- NiAl2GeO6 (space group R3): PBE0 calculated direct gap Eg^dir 6.32 eV, calculated fundamental gap including spin–orbit effects 6.26 eV, theoretical density 5.20 g/cm^3, decomposition energy ΔEd (compound minus competing phases) 40 meV/atom
- CaB2C2 (space group I4/mcm), bands: hse06, direction: fastest, kelvin: 300, field: 100, length: 50: ensemble Monte Carlo (on r²SCAN's valleys corrected by HSE06) (remark: with couplings borrowed from higher states) electron drift velocity at 100 kV/cm 1.20 10⁷ cm/s, average carrier energy for electrons under a 100 kV/cm applied field 0.098 eV, electron v_avg from x = 0 to 50 nm under an applied field of 100 kV/cm 1.11 10⁷ cm/s, μe along the field (Monte Carlo) 290 cm² V⁻¹ s⁻¹
- Ba2Sc8Mg7Zr16C19 (space group P3m1): r²SCAN (remark: the magnetic order is undecided) magnetic moment 0.0 μB per atom
- calcium iridate (space group Pbam): r²SCAN theoretical density 8.05 g/cm^3, decomposition energy ΔEd (compound minus competing phases) 112 meV/atom, energy of cohesion 5.33 eV/atom, total DOS at the Fermi energy 0.27 per eV per atom
- Ra3(AsO4)2 (space group R-3m): r²SCAN volume per atom 17 Å^3/atom
- Zn6(IO6)2(O2) (space group P-1): r²SCAN formation enthalpy -0.9 eV/atom
- V3Ni10Ga (space group C2/m): r²SCAN formation enthalpy -0.2 eV/atom
- orthorhombic calcium metatantalate: r²SCAN K0 141 GPa
- Pt4Zn3Al (104) surface (space group P4/mmm), slab: large: RPBE C adsorption energy (RPBE) 3.34 eV, O adsorption energy (RPBE) -0.28 eV, RPBE adsorption energy difference E_ads(C) − E_ads(O) 3.62 eV
- Mg20Sb13 (space group R-3m): r²SCAN+rVV10 theoretical density 3.54 g/cm^3, decomposition energy ΔEd (compound minus competing phases) 118 meV/atom, energy of cohesion 2.57 eV/atom
- K5La4HO8 (space group P-1): HSE calculated direct gap Eg^dir 4.18 eV, calculated fundamental gap including spin–orbit effects 4.16 eV
- HfV26C27 (space group Fm-3m): GGA-PBEsol K0 324 GPa
- strontium orthovanadate (space group R-3m): r²SCAN ε∞ 3.59, lowest zone-centre optical mode frequency -67 cm⁻¹, maximum phonon frequency ω_max at Γ (with NAC) 973 cm⁻¹
- Ti2Cd2B3 (space group P-3m1): r²SCAN+rVV10, at 300 K with vibrations r2SCAN volume at 300 K including vibrational effects 12.65 Å^3/atom
- Ho3Sc2Ga3O12 garnet: r²SCAN theoretical density 6.82 g/cm^3, decomposition energy ΔEd (compound minus competing phases) -18 meV/atom
- NiInO3 (space group R3): r²SCAN (remark: the magnetic order is undecided) site magnetic moment (max.) 1.44 μB, saturation magnetization 0.22 T, energy gain of the FM state over the most stable alternative spin configuration 0.8 meV per magnetic atom